{"compound": "N_O defect in amorphous InGaZnO4 with a low mass density of 5.24 g cm⁻³", "system": "O site with d(O–Ga) = 1.82 Å, d(O–Zn) = 1.90 Å, d(O–In) = 2.11 Å in the defect-free cell", "method": "DD-PBE0", "remark": "a learned potential made the glass; not checked against measurements, and a related check on crystals missed; a single hole may be bound too weakly; one site in one model; includes a lasting rearrangement of the glass", "acceptor level (0/-) below E_c [eV]": 1.35, "acceptor level (0/-) above E_v [eV]": 2.56}
{"compound": "an O vacancy in amorphous In-Ga-Zn oxide (In:Ga:Zn = 10:1:1)", "system": "177-atom sample no. 2", "method": "HSE06 (relaxed in HSE06)", "remark": "a learned potential made the glass; not checked against measurements; the RPA puts such levels lower in energy", "defect level +2/0 below E_C (positive = below the CBM), with each charge state at its minimum-energy site [eV]": -0.65}
{"compound": "interstitial hydrogen in amorphous indium gallium zinc oxide (In:Ga:Zn = 1:3:2)", "system": "mean of the samples", "method": "hybrid DFT (HSE06)", "remark": "a learned potential made the glass; not checked against measurements; the RPA puts such levels lower in energy; some of its traps are shallow in r2SCAN, and may ionise in a larger cell", "defect level +1/-1 below E_C (positive = below the CBM), with each charge state at its minimum-energy site [eV]": -0.33}
{"compound": "interstitial oxygen in amorphous indium gallium zinc oxide (In:Ga:Zn = 1:1:2)", "system": "site with a peroxo bridge for q = 0, linking two Ga (1.89, 1.97 Å) on one O to Zn (2.10 Å) and In (2.14 Å) on the other", "method": "DFT (r2SCAN)", "remark": "a learned potential made the glass; not checked against measurements, and a related check on crystals missed; the RPA puts such levels lower in energy; one site in one model; includes a lasting rearrangement of the glass", "transition level (0/2-) below E_c [eV]": 0.92}
{"compound": "N_O defect in a-In-Ga-Zn-O with a cation ratio of In:Ga:Zn = 1:4:1", "system": "at an O site with original bond lengths of 1.81 and 1.87 Å (Ga–O) and 1.94 Å (Zn–O)", "method": "DFT (r2SCAN)", "remark": "a learned potential made the glass; not checked against measurements, and a related check on crystals missed; the RPA puts such levels lower in energy; one site in one model", "transition level (+/-) below E_c [eV]": 0.96}
{"compound": "an O vacancy holding one H in amorphous Ga-Zn oxide (Ga:Zn = 1:2)", "system": "mean over 3 sites with 4 Zn around the site", "method": "hybrid DFT (HSE06)", "remark": "a learned potential made the glass; not checked against measurements; the RPA puts such levels lower in energy; some of its traps are shallow in r2SCAN, and may ionise in a larger cell", "transition level (+/-) below E_c [eV]": -0.50, "energy of the conduction band minimum relative to the (+1/-1) transition level, after any downhill hop at each charge [eV]": -0.50}
{"compound": "amorphous indium gallium oxide (2:1 In:Ga) with one O replaced by N", "system": "avg. over sites", "method": "hybrid DFT (HSE06)", "remark": "a learned potential made the glass; not checked against measurements, and a related check on crystals missed; the RPA puts such levels lower in energy", "transition level (+/-) below E_c [eV]": 0.53}
{"compound": "interstitial oxygen in amorphous indium gallium zinc oxide (In:Ga:Zn = 3:2:1)", "system": "at a site where it rests at charge 0 as a peroxide ion, with O bonded to In at 2.35 Å, In at 2.38 Å, In at 2.44 Å, and O bonded to In at 2.13 Å, In at 2.17 Å, In at 2.43 Å", "method": "DD-PBE0", "remark": "a learned potential made the glass; not checked against measurements, and a related check on crystals missed; a single hole may be bound too weakly; one site in one model", "acceptor level (0/-) below E_c [eV]": 1.41, "double acceptor level (-/2-) below E_c [eV]": 1.43, "acceptor level (0/-) above E_v [eV]": 1.83, "double acceptor level (-/2-) above E_v [eV]": 1.81}
{"compound": "F on O's site in amorphous In-Ga oxide (In:Ga = 3:1)", "system": "at an O site originally bonded to Ga at 1.84 Å, Ga at 1.98 Å, In at 2.24 Å, In at 2.43 Å", "method": "DD-PBE0", "remark": "a learned potential made the glass; not checked against measurements; one site in one model", "transition level (+/-) below E_c [eV]": -1.07}
{"compound": "interstitial hydrogen in amorphous indium gallium zinc oxide (In:Ga:Zn = 2:1:3)", "system": "mean of the samples", "method": "DD-PBE0", "remark": "a learned potential made the glass; not checked against measurements; some of its traps are shallow in r2SCAN, and may ionise in a larger cell", "defect level +1/-1 below E_C (positive = below the CBM), with each charge state at its minimum-energy site [eV]": -0.38}
{"compound": "amorphous gallium zinc oxide (2:1 Ga:Zn) with one O replaced by N", "system": "in place of an O atom that had three Ga nearest neighbors at 1.87, 1.90 and 1.94 Å", "method": "DD-PBE0", "remark": "a learned potential made the glass; not checked against measurements, and a related check on crystals missed; one site in one model", "transition level (+/-) below E_c [eV]": 2.36, "transition level (+/-) above E_v [eV]": 2.27}
{"compound": "an adatom of Ag on free-standing monolayer h-BN", "method": "r2SCAN+rVV10", "remark": "the conduction band edge is a weakly bound state; such values missed their lab check", "donor level (+/0) below E_c [eV]": 4.70, "acceptor level (0/-) below E_c [eV]": 1.04}
{"compound": "F on O's site in amorphous In-Ga-Zn oxide (In:Ga:Zn = 5:1:3)", "system": "at an O site originally bonded to Ga at 1.92 Å, Zn at 2.14 Å, In at 2.26 Å, In at 2.28 Å", "method": "DFT (r2SCAN)", "remark": "a learned potential made the glass; not checked against measurements; one site in one model; in a larger cell the conduction band may take its electrons", "transition level (+/-) below E_c [eV]": -0.95}
{"compound": "N on O's site in amorphous In2O3", "system": "mean over sites", "method": "HISS", "remark": "a learned potential made the glass; not checked against measurements, and a related check on crystals missed; a single hole may be bound too weakly", "donor level (+/0) below E_c [eV]": 0.75, "acceptor level (0/-) below E_c [eV]": 0.64, "donor level (+/0) above E_v [eV]": 2.19, "acceptor level (0/-) above E_v [eV]": 2.31}
{"compound": "single Cl-for-O substitution in amorphous-phase Ga2O3", "system": "in place of an O atom that had three Ga nearest neighbors at 1.83, 1.91 and 1.92 Å", "method": "HISS", "remark": "a learned potential made the glass; not checked against measurements; one site in one model; the ion has left its site, so it's more like an interstitial near a neutral vacancy", "transition level (+/-) below E_c [eV]": 0.50}
{"compound": "amorphous indium zinc oxide (1:3 In:Zn) with one O replaced by N", "system": "at an O site with original bond lengths of 1.96, 1.96 and 1.99 Å (Zn–O) and 2.18 Å (In–O)", "method": "HSE06 (relaxed in HSE06)", "remark": "a learned potential made the glass; not checked against measurements, and a related check on crystals missed; the RPA puts such levels lower in energy; one site in one model; may include the glass's own relaxation", "transition level (+/-) below E_c [eV]": 0.66}